DFT results

r²SCAN predicts that the aluminum-nitrogen pair (Al<sub>Zr</sub>–N<sub>O</sub>) in monoclinic zirconium(IV) oxide (remark: the host may rearrange around N_O(+3)) has a binding energy (positive if they attract) (Al_Zr(-1) + N_O(+3) → Al_Zr–N_O(+2)) of 2.64 eV.
r²SCAN with HSE06 band edges gives interstitial Ta in TaVO5 (P21/c) (remark: further charges may be stable) a unpaired electrons (charge +5) of 0.00 and a unpaired electrons (charge +4) of 1.